We ran r2SCAN on the (110) surface of MgRuCoSi (F-43m) (6.2 Å film) and found that its density of states within about 0.2 eV of the Fermi energy is 0.787 states/eV per atom.
When a (110) film of TiRu2Ge (about 8 Å thick, with Si for the outermost Ge) is calculated with r2SCAN, the density of states within about 0.2 eV of the Fermi energy is 0.470 states/eV per atom.
When IrRhNi2Al4 (P4/mmm, tetragonal) is calculated with LDA, the density of states within about 0.2 eV of the Fermi energy is 0.404 states/eV per atom.
When the (10-10) facet of HfPdIn (P-62m, hexagonal) (film 19.7 angstroms in thickness) is calculated with HSE06, the density of states within about 0.2 eV of the Fermi energy is 0.372 states/eV per atom.